Calculated properties

According to r²SCAN+rVV10, the reaction Hf(NMe2)4 → C8H23HfN4* + H* (by C-H scission; Hf(NMe2)4 = tetrakis(dimethylamido)hafnium) at a full inhibitor layer of benzenethiol (bound by PhSH → C6H5S* + ½ H2; 2.0 per nm²), less one molecule per cell, on bare W(110) (1.48 nm² cell) has a transition-state Bader charge of the reacting W atom of 0.29 e, a transition-state Bader charge of the reacting C atom of 0.12 e and a transition-state Bader charge of the reacting H atom of -0.18 e.
At the r²SCAN+rVV10 level, the reaction Hf(NEtMe)4 → C12H31HfN4* + H* (by C-H scission; Hf(NEtMe)4 = tetrakis(ethylmethylamido)hafnium) on bare WC(0001), W-terminated (slab cell with a surface area of 0.88 nm²) (remark: crowded by its periodic images) shows a transition-state Bader charge of the reacting W atom of 0.96 e, a transition-state Bader charge of the reacting C atom of -0.24 e and a transition-state Bader charge of the reacting H atom of -0.16 e.
At the r²SCAN+rVV10 level, the reaction Ru(EtCp)2 → C14H17Ru* + H* (by C-H scission, on the surface's metal atoms; Ru(EtCp)2 = bis(ethylcyclopentadienyl)ruthenium) at a full inhibitor layer of (dimethylamino)trimethylsilane (bound by SiMe3(NMe2) → SiC5H14N* + ½ H2; 2.0 per nm²), less one molecule per cell, on bare tetragonal W2N(001), of the β-Mo2N type (1.46 nm² cell) (remark: an unconfirmed saddle; its electronic state is in doubt; the slab has a lower form) shows a transition-state Bader charge of the reacting W atom of 1.12 e, a transition-state Bader charge of the reacting C atom of -0.22 e and a transition-state Bader charge of the reacting H atom of -0.14 e.